Simulation summary

KAcSiSe4 (P21) by HSE06 hybrid DFT => calculated band gap 3.09 eV
tetragonal W2USi2C (P4/mmm) by r2SCAN meta-GGA => calculated band gap 0.00 eV